At the scalar-relativistic PBE0 level, an isolated neutral Lu–Lu atom pair (ΔE = E_pair − ΣE_atom, lowest electronic state identified) (remark: not checked against measurements) shows an interatomic potential at 1.5 Å of 26.42 eV, an interatomic potential at 1.6 Å of 17.52 eV, an interatomic potential at 1.8 Å of 7.879 eV, an interatomic potential at 2 Å of 3.395 eV, an interatomic potential at 2.2 Å of 1.171 eV and an interatomic potential at 2.4 Å of -0.101 eV.